DFT results

With PBEsol+D3, we obtain for the (11-20) surface of GaAlSb2 (space group R3m) (13.2 Å film) an ionization potential of 4.57 eV. Calculations on a neutral missing W atom (V_W) in a sheet of WSSe (supercell size: 36 atoms) with DFT-PBEsol (remark: doubtful) yield an ionization potential of 4.91 eV. Calculations on a sheet of AgInI4 (space group P2/m) (1 layer) with HSE06@PBE yield an ionization potential of 6.29 eV. With hybrid DFT (HSE06), we obtain for a (100)-oriented In3P2As surface (space group I-4m2, tetragonal) (8.5 Å thin film) an ionization potential of 5.49 eV. With r2SCAN+rVV10, we obtain for a sheet of SnGeBi4Te8 (space group C2/m) (1 layer) an ionization potential of 5.23 eV. With DFT (LDA), we obtain for a sheet of WMoS2Se2 (space group Cm) (2 layers) (remark: doubtful) an ionization potential of 5.45 eV. Calculations on a (100)-oriented tetragonal WO3 surface (space group P4/ncc, tetragonal) (10.5 Å thin film) with DFT-PBEsol yield an ionization potential of 8.60 eV. Calculations on a (11-20)-oriented Hg2SeTe surface (space group R3m, rhombohedral) (6.7 Å thin film) with DFT-PBEsol yield an ionization potential of 5.09 eV. With DFT (r2SCAN), we obtain for a 2D sheet of MoWSe3Te (space group C2/m, monoclinic) (thickness of 2 layers) an ionization potential of 4.72 eV. With HSE06@PBE, we obtain for a (11-20)-oriented A-type Y2O3 surface (7.3 Å thin film) an ionization potential of 5.56 eV. Calculations on the (110) surface of Mg2CdZnO4 (space group P4mm) (8.8 Å film) with DFT-PBEsol yield an ionization potential of 4.81 eV. With DFT (LDA), we obtain for a sheet of Bi3SbSe2Te4 (space group Cm) (2 layers) (remark: doubtful) an ionization potential of 5.76 eV. Experimentally, CdSe (phase not stated) has an ionisation energy of 6.62 eV (single crystal, (110) face, 1x1 surface). Calculations on a (110)-oriented sphalerite-type CdSe surface (6.4 Å thin film) with DFT-PBEsol yield an ionization potential of 5.62 eV. Experimentally, InP (F-43m) has an ionisation energy of 5.7 eV (sum of gap and electron affinity). With HSE06@PBE, we obtain for a (10-10)-oriented WZ InP surface (7.2 Å thin film) an ionization potential of 5.57 eV. With DFT (LDA), we obtain for a (11-20)-oriented PbSnGe2 surface (space group R3m, rhombohedral) (4.5 Å thin film) an ionization potential of 4.57 eV. Calculations on a (100)-oriented In5P2As2Sb surface (space group I-4m2, tetragonal) (4.3 Å thin film) with revTPSS yield an ionization potential of 4.78 eV. Calculations on a (11-20)-oriented CdMg4S5 surface (space group R3m, rhombohedral) (8.1 Å thin film) with DFT-PBE yield an ionization potential of 6.24 eV. With HSE06@PBE, we obtain for a (110)-oriented Au2Cs2Br3Cl3 surface (space group Fmm2, orthorhombic) (4.0 Å thin film) (remark: doubtful: the k-mesh, or the interpolation on it, may be too coarse) an ionization potential of 6.91 eV. Calculations on the (010) surface of TaNbAsP (space group Pc) (9.6 Å film) with RPBE yield an ionization potential of 3.85 eV. Calculations on a (001)-oriented rock salt LuN surface (11.9 Å thin film) with DFT-PBE yield an ionization potential of 3.32 eV. Calculations on a (110)-cut slab of HgTe (~12 Å thick, outermost Te replaced by S) with DFT (LDA) yield an ionization potential of 5.43 eV. Calculations on a (11-20)-oriented AlGaInAs3 surface (space group P3m1, trigonal) (8.2 Å thin film) with PBE+D3(BJ) yield an ionization potential of 4.95 eV. With DFT-PBEsol, we obtain for the (010) surface of Li2MnO2F (space group Cc) (8.7 Å film) an ionization potential of 3.99 eV. With PW91, we obtain for a (11-20)-oriented SnSi2 surface (space group P3m1, trigonal) (d_slab = 8.3 Å, hydrogen termination) an ionization potential of 4.73 eV.